We ran RS-DDH on Ca3PCl3 (Pm, #6) (lattice parameters set to Cd3PCl3 values) and found that its theoretical smallest valence-to-conduction band gap at the same k-point is 3.626 eV. When ScAgTe2 (P-3m1, #164) is calculated with TASK, the theoretical band gap Eg is 0.8 eV. We ran r2SCAN on ScInTeS5 (P1, #1) and found that its volume is 28 A^3/atom. We ran r2SCAN on Sr2CaI6 (P-62m, #189) (remark: doubtful: the cell and its end members may not have kept one structure) and found that its SrI2–CaI2 mixing energy (P-62m endmembers as reference) is -8.045 meV atom⁻¹. We ran Stillinger-Weber (force field) on Zn2STe (P3m1, #156) (under biaxial strain of -1.2% in the (11-20) plane) and found that its wavenumber of the lowest-lying optical phonon at the Brillouin zone centre (negative if imaginary) is 35.89 cm-1. When A15 V3Pb is calculated with HSE06, the N(E) within ~0.2 eV of EF is 0.701 states/eV per atom. We ran r2SCAN on CoNiSn4 (R-3m, #166) (remark: without LO-TO splitting) and found that its maximum zone-center phonon frequency (no LO-TO splitting) is 203 cm-1. When Al3Si (Pm-3m, #221) (lattice parameters set to Al3Ge values) is calculated with LDA (remark: doubtful), the N(E) within ~0.2 eV of EF is 0.446 states/eV per atom and the Fermi velocity averaged over the Fermi surface is 10.13 10⁵ m/s.